DFT results

solid Hf(C5Me5)(C6H13N2)(Me)2 (C6H13N2 has SMILES CCN=C(C)[N-]CC), crystal of discrete molecules, P212121, 4 f.u. per primitive cell | r2SCAN+rVV10//rev-vdW-DF2 (remark: the same calculation in rev-vdW-DF2 missed its lab check on differences between like compounds) | static sublimation energy (no vibrations) 126.1 kJ/mol | sublimation enthalpy at 298 K (estimated as the static energy minus 2RT) 121.2 kJ/mol
bare monoclinic-phase HfO₂ (001) substrate, O atom (in C2H5O; bonded to C, and to 2 Hf of the surface) of reacted EtOH (split into C2H5O (on Hf) and H (on O)), θ = 0.95 nm⁻² | PBEsol ΔSCF on r2SCAN+rVV10 geometries (remark: its lab check passed, but had no case like this; the surface is metastable, as it has a lower form; other products may be lower) | core-level O 1s binding energy (from the vacuum level of the adsorbate-free surface, calibrated to one measured line) 537.35 eV | core-level O 1s binding-energy shift (relative to the substrate's own line) 1.17 eV